Simulation summary

With DFT-r2SCAN, we obtain for GeNi14Ru (Amm2) a magnetization M of 0.64 μ_B/atom.